DFT results

Task: estimate the PBE0-D3(BJ)//ωB97X-D3(BJ) result for the gas-phase dissociative ionization e⁻ + Sn(dmamp) → Sn⁺ + dmamp + 2 e⁻ (dmamp: 1-dimethylamino-2-methyl-2-propoxo) (remark: not checked against measurements).
Answer: thermochemical reaction threshold ΔE(0 K) 10.74 eV